First-principles data

amorphous InGaZnO4 of low density (5.24 g/cm³), O atom (bonded to 2 Ga and 1 Zn; 2.87 Å from the defect) at an O vacancy holding one H (charge -1; as H on metal; the missing O was bonded to 2 In and 2 Zn; nearest metals In at 1.7 Å, Zn at 1.8 Å, In at 2.1 Å, Zn at 2.3 Å and Ga at 3.4 Å) by HSE06 on r2SCAN geometries (remark: such values missed their lab check; a learned potential made the glass; it may ionize in a larger cell; metals trap two of the electrons, and in HSE06 such forms are almost never as stable as charge +1) => ¹⁷O quadrupole coupling C_Q (eQV_zz/h) 5.10 MHz